We ran r2SCAN+U+rVV10 shifted to the HSE06 gap on RbSrTiCl6 [Cc, #9] and found that its refractive index extrapolated to infinite wavelength is 1.78, its high-frequency dielectric constant is 3.17, its index of refraction n for 589 nm light is 1.82, its Δn (long-wavelength limit) is 0.032, its birefringence Δn at 589 nm is 0.036 and its direct absorption onset at α = 1 μm⁻¹ is 2.86 eV.